Simulation summary

crystal, system, theory, remark, result
the reaction MoOCl4* + Si* → MoOCl3* + SiCl* on Mo/Si-terminated tetragonal MoSi2(110), -, harmonic transition-state theory on rev-vdW-DF2, "this method missed its lab check on barriers; the barrier may be too low, as DFT didn't follow the whole path", "log10 of the site-normalized forward rate constant in s⁻¹ at unit coverages, 200 °C 3.2; log10 of the site-normalized forward rate constant in s⁻¹ at unit coverages, 300 °C 4.8; log10 of the site-normalized forward rate constant in s⁻¹ at unit coverages, 400 °C 5.9; log10 of the reverse rate coefficient in s⁻¹ per surface site at 300 °C, for unit coverages of the reacting species 1.3"
the reaction H2O* + Cl* → HCl* + OH* on Ru/Si-terminated CsCl-type RuSi(110), -, harmonic transition-state theory on optB88-vdW//rev-vdW-DF2, the same calculation in rev-vdW-DF2 missed its lab check on barriers, "log10 of the site-normalized forward rate constant in s⁻¹ at unit coverages, 200 °C 10.0; log10 of the site-normalized forward rate constant in s⁻¹ at unit coverages, 300 °C 10.6; log10 of the site-normalized forward rate constant in s⁻¹ at unit coverages, 400 °C 11.1; log10 of the reverse rate coefficient in s⁻¹ per surface site at 300 °C, for unit coverages of the reacting species 13.1"
dissociation of adsorbed NH3 into adsorbed NH2 and H on Ru(0001) at an EtCp precoverage of 1.9 nm⁻², 1.59 nm² surface supercell, harmonic transition-state theory on RPBE//rev-vdW-DF2, -, "log10 of the rate constant of the forward reaction in s⁻¹ at 200 °C 2.3; log10 of the rate constant of the forward reaction in s⁻¹ at 300 °C 4.2; log10 of the rate constant of the forward reaction in s⁻¹ at 400 °C 5.5; log10 of the reverse rate coefficient in s⁻¹ per surface site at 300 °C, for unit coverages of the reacting species 2.2; log10 of the probability of reaction per impinging gas molecule at 300 °C, provided the layer does not block it -10.8"
reaction AlH3(N(CH3)3)* → AlH3* + N(CH3)3* on Al/Ni-terminated NiAl(110) precovered with 2.4 acac per nm², "1.64 nm² cell, acac: acetylacetonate", harmonic transition-state theory on optB88-vdW//rev-vdW-DF2, "the same calculation in rev-vdW-DF2 missed its lab check on clean surfaces' barriers; may be too fast, as any rise to the separated fragments isn't counted", "log10 of the rate constant of the forward reaction in s⁻¹ at 200 °C 8.9; log10 of the rate constant of the forward reaction in s⁻¹ at 300 °C 9.7; log10 of the rate constant of the forward reaction in s⁻¹ at 400 °C 10.4; log10 of the probability of reaction per impinging gas molecule at 300 °C, provided the layer does not block it 0.0"
acac ligand loss from Al(acac)* to give Al* + acac* on Mo(111), acac: acetylacetonate, harmonic transition-state theory on r2SCAN+rVV10//rev-vdW-DF2, the same calculation in rev-vdW-DF2 missed its lab check on barriers; DFT didn't follow the whole path, "log10 of the rate constant of the forward reaction in s⁻¹ at 200 °C 3.2; log10 of the rate constant of the forward reaction in s⁻¹ at 300 °C 5.0; log10 of the rate constant of the forward reaction in s⁻¹ at 400 °C 6.2; log10 of the reverse rate coefficient in s⁻¹ per surface site at 300 °C, for unit coverages of the reacting species 3.1"
reaction cyclo[CH2CHCHCHCHCH]* → C6H6* + H* on Si-terminated Mo3Si(110), -, harmonic transition-state theory on RPBE//rev-vdW-DF2, -, "log10 of the rate constant of the forward reaction in s⁻¹ at 200 °C 7.1; log10 of the rate constant of the forward reaction in s⁻¹ at 300 °C 8.4; log10 of the rate constant of the forward reaction in s⁻¹ at 400 °C 9.4; log10 of the reverse rate coefficient in s⁻¹ per surface site at 300 °C, for unit coverages of the reacting species 4.4"
Rh(CH2CHCH2)2* + H* → Rh(CH2CHCH2)* + CH3CHCH2* on Rh(211), -, harmonic transition-state theory on optB88-vdW//rev-vdW-DF2, "the same calculation in rev-vdW-DF2 missed its lab check on barriers; the saddle is only one stage's, and another may be higher; DFT didn't follow the whole path; an earlier saddle may be higher", "log10 of the site-normalized forward rate constant in s⁻¹ at unit coverages, 200 °C 4.0; log10 of the site-normalized forward rate constant in s⁻¹ at unit coverages, 300 °C 5.6; log10 of the site-normalized forward rate constant in s⁻¹ at unit coverages, 400 °C 6.8; log10 of the reverse rate coefficient in s⁻¹ per surface site at 300 °C, for unit coverages of the reacting species 4.6"
C2H2* → CHC* + H* on the Si-terminated CoSi2(111) surface, -, harmonic transition-state theory on optB88-vdW//rev-vdW-DF2, the same calculation in rev-vdW-DF2 missed its lab check on barriers, "log10 of the rate constant of the forward reaction in s⁻¹ at 200 °C -3.7; log10 of the rate constant of the forward reaction in s⁻¹ at 300 °C -0.7; log10 of the rate constant of the forward reaction in s⁻¹ at 400 °C 1.4; log10 of the reverse rate coefficient in s⁻¹ per surface site at 300 °C, for unit coverages of the reacting species 5.8; log10 of the reaction probability per gas-surface collision at 300 °C 0.0"
the reaction Mo((CH3)3CNH)((CH3)3CN)(NH2)* → Mo((CH3)3CN)2(NH2)* + H* on Mo/N-terminated β-Mo2N(001), -, harmonic transition-state theory on r2SCAN+rVV10//rev-vdW-DF2, "the same calculation in rev-vdW-DF2 missed its lab check on barriers; the program warned about an electronic state; the barrier may be too low, as DFT didn't follow the whole path", "log10 of the rate constant of the forward reaction in s⁻¹ at 200 °C 6.9; log10 of the rate constant of the forward reaction in s⁻¹ at 300 °C 8.2; log10 of the rate constant of the forward reaction in s⁻¹ at 400 °C 9.1; log10 of the reverse rate coefficient in s⁻¹ per surface site at 300 °C, for unit coverages of the reacting species 3.9"
the reaction Ta(CH3CH(CH2)CH3)Cl4* + H* → TaCl4* + CH3CH(CH3)CH3* on Al-terminated Al3Ta(110), -, harmonic transition-state theory on rev-vdW-DF2, this method missed its lab check on barriers; a lower minimum lies just before the saddle, "log10 of the site-normalized forward rate constant in s⁻¹ at unit coverages, 200 °C 11.8; log10 of the site-normalized forward rate constant in s⁻¹ at unit coverages, 300 °C 12.0; log10 of the site-normalized forward rate constant in s⁻¹ at unit coverages, 400 °C 12.1"
conversion of Ta(NH2)Br5* to Ta(HBr)(NH)Br4* on N-terminated ε-TaN(10-11), -, harmonic transition-state theory on optB88-vdW//rev-vdW-DF2, "the same calculation in rev-vdW-DF2 missed its lab check on barriers; the barrier may be far too high, as the path may not begin at the reactant's lowest pose", "log10 of the rate constant of the forward reaction in s⁻¹ at 200 °C -7.6; log10 of the rate constant of the forward reaction in s⁻¹ at 300 °C -4.0; log10 of the rate constant of the forward reaction in s⁻¹ at 400 °C -1.5; log10(k_−1/s⁻¹), reverse step, T = 300 °C 7.0"
the reaction Nb(CO)3* → Nb(CO)2* + CO* on Si-terminated NbSi2(10-12), -, harmonic transition-state theory on rev-vdW-DF2, this method missed its lab check on barriers, "log10 of the rate constant of the forward reaction in s⁻¹ at 200 °C 9.5; log10 of the rate constant of the forward reaction in s⁻¹ at 300 °C 10.0; log10 of the rate constant of the forward reaction in s⁻¹ at 400 °C 10.4; log10 of the reverse rate coefficient in s⁻¹ per surface site at 300 °C, for unit coverages of the reacting species 9.7"